Calculated properties

Q: What does r2SCAN give for TlNi₂Se₂ (space group I4/mmm)?
A: The width of the hyperbolic range of photon energy is 0.00 eV, the chroma C* is 10, the lightness L* is 67, the redness a* is -10, the yellowness b* is 1 and the least plasma energy over polarisations is 1.89 eV.

Q: What does r2SCAN give for FeCoAlSi (space group F-43m)?
A: The chroma C* is 5, the lightness L* is 75, the redness a* is -1, the yellowness b* is 5, the least plasma energy over polarisations is 3.08 eV and the share of sunlight that a flat surface absorbs is 51 %.

Task: estimate the phonons alone in PBEsol, at 300 K result for Pd₂Hg (space group Pnma).
Answer: mean free path of electrons at 300 K 37.5 nm

Task: estimate the r²SCAN+D4 result for LiLu₂CuSe₄ (space group P2₁/m).
Answer: holes' least distance to the next band, among the states near their edge 0.04 eV, hole mass in the lightest direction 0.42 mₑ, hole mass in the heaviest direction 5.35 mₑ, holes' distance to the next band at their edge 0.10 eV and limited density-of-states mass of the electrons 1.27 mₑ

Task: estimate the r2SCAN result for CsRb₃Ta₄O₁₂ (space group R3m).
Answer: formation energy -2.78 eV/atom

Task: estimate the r²SCAN+rVV10, harmonic result for RbAgSe₄ (space group P2₁2₁2₁).
Answer: root-mean-square displacement of Rb along one axis at 298 K by r2SCAN with dispersion forces 0.170 Å

Task: estimate the PBEsol, Reuss's bound at 300 K result for RhTe₂ (space group Pnnm).
Answer: Reuss bulk modulus at 300 K by PBEsol 105 GPa

Task: estimate the r2SCAN result for PbOsO₃ (space group P-1).
Answer: volume 16.7 Å³/atom

Task: estimate the PBEsol, harmonic result for TbAl₂Ge₂ (space group P-3m1).
Answer: mean force constant of Ge by PBEsol 141 N/m

Task: estimate the PBEsol result for Na₂MgSiS₄ (space group Pc).
Answer: formation energy -1.11 eV/atom

Q: What does r²SCAN+rVV10 give for CsHgAs (space group P63/mmc)?
A: The net magnetic moment is 0.00 μB/atom.

Q: What does r2SCAN give for HfTiZnB₂ (space group Amm2)?
A: The phonon-limited resistivity at 300 K along the best direction in r2SCAN is 11.98 μΩ cm, the ratio of the highest to the lowest resistivity by direction in r2SCAN is 1.45, the phonon-limited resistivity at 77 K by Ziman's formula in r2SCAN is 1.29 μΩ cm, the rise of the phonon-limited resistivity with temperature at 300 K is 0.45 % per K, the Drude lifetime of the electrons at 300 K in r2SCAN is 25.7 fs and the plasma energy in r2SCAN is 3.73 eV.

Task: estimate the r2SCAN result for CsCl-type LiAu.
Answer: width of the hyperbolic range of photon energy 0.00 eV, chroma C* 6, lightness L* 93, redness a* -3, yellowness b* 5 and least plasma energy over polarisations 7.68 eV

Task: estimate the r2SCAN result for Li₄Mg₂AlSi (space group P3m1).
Answer: net magnetic moment 0.00 μB/atom

Task: estimate the PBE result for SrNiSb (space group P-6m2) (compare: mixture).
Answer: volume in PBE 25.73 Å³ per atom and formation energy in PBE -0.643 eV per atom

Q: What does r2SCAN give for RbLiSe (space group P4/nmm)?
A: The formation energy is -1.38 eV/atom.

Q: What does a learned potential, which relaxed it where DFT didn't give for K₂Nb₆HSe₆ (space group P-3)?
A: The volume, as a learned potential alone relaxes it is 22.20 Å³ per atom, the formation energy, as a learned potential alone relaxes it is -0.814 eV per atom and the energy above rivals, as a learned potential alone relaxes it is 123 meV per atom.

Q: What does r2SCAN give for YAg₃Zn₂ (space group P6/mmm)?
A: The volume is 18.9 Å³/atom.

Q: What does r²SCAN+rVV10 give for RbAgHfTe₃ (space group P2₁/m)?
A: The hole mass in the heaviest direction is 5.09 mₑ, the holes' distance to the next band at their edge is 0.38 eV, the electrons' least distance to the next band, among the states near their edge is 0.20 eV, the holes' least distance to the next band, among the states near their edge is 0.27 eV, the mean mass of the heavier carrier is 0.61 mₑ and the contrast between the electrons' and the holes' directions is 5.4.

Task: estimate the r2SCAN result for Li₃CoNi₃Al₇ (space group R-3).
Answer: volume 12.3 Å³/atom

Task: estimate the r²SCAN with the coupling to phonons result for Heusler MgNi₂In.
Answer: Sommerfeld coefficient γ in r2SCAN 6.49 mJ/(mol K²)

Q: What does r2SCAN give for ZrTa2Tc2Os (space group P4mm)?
A: The formation energy is -0.56 eV/atom.

Q: What does HSE06 give for Na₂CoAlO₄ (space group P2/m)?
A: The computed band gap is 4.28 eV.

Task: estimate the r²SCAN+rVV10 result for LuHf₂Nb₃In₂ (space group P4/mmm).
Answer: largest atomic moment 0.13 μB, magnetisation 0.01 T, size of the spin polarisation at Fermi level 0.0 % and lead of parallel spins over the best other order 9 meV per magnetic atom

In experiments on HgGa2Se4 (defect chalcopyrite, I-4), the density is 6.18 g/cm³. In experiments on HgGa2Se4 (thiogallate, I-4), the smallest direct gap is 1.95 eV (300 K, optical).
Task: estimate the HSE06+D3 result for HgGa₂Se₄ (space group C2/m).
Answer: computed least direct gap 0.95 eV, density 6.40 g/cm³ and energy above competing phases 94 meV/atom

Task: estimate the PBEsol, for the best-conducting or the mean polarisation result for Ca₃MgPd₂Cd₄ (space group P4/mbm) (wavelength: 633, thickness: 10).
Answer: energy of the lowest plasmon for the best-conducting or the mean polarisation 8.18 eV

Task: estimate the r2SCAN result for LiGeBr₃ (space group P6₃).
Answer: electronic permittivity 4.50

Q: What does r2SCAN give for antiperovskite Ni₃GaC?
A: The volume is 10.5 Å³/atom.

Task: estimate the r2SCAN result for Na3ScGe2O7 (space group Pnma).
Answer: density 3.55 g/cm³, energy above competing phases 19 meV/atom and cohesive energy 4.99 eV/atom

Q: What does HSE06 give for CsK₂Cu₃P₂ (space group R-3m)?
A: The computed least direct gap is 1.99 eV.

Q: What does r2SCAN give for ordered AgTe₀.₂₅S₁.₇₅ (space group P1)?
A: The formation energy is -0.02 eV/atom.

Task: estimate the r²SCAN, for the best-conducting or the mean polarisation result for MnP-type NiGe (remark: above a zero of ε1 at 1.14 eV that is too damped to count).
Answer: energy of the lowest plasmon for the best-conducting or the mean polarisation 19.00 eV